With ωB97M-V/SMD//B3LYP-D4, we obtain for the reaction of PO(OH)₂-OSi(OH)₃ (phosphosilicate glass model cluster) with HF in water to break the P–O bond (extra explicit waters: 3, etchant: 1 M, mechanism: associative) (remark: this method missed its lab check) a ΔGRC relative to isolated reactants (T = 25 °C) of -14.7 kJ/mol.
Calculations on a freestanding 2.41-nm-diameter nanowire oriented along the [111] direction of Al [No. 225] (periodic cell containing 199 atoms) with r²SCAN yield an average relaxation-induced bond strain with respect to the ideal as-cut geometry of -0.3 % and a maximum wire width measured from nucleus to nucleus of 23.3 Å.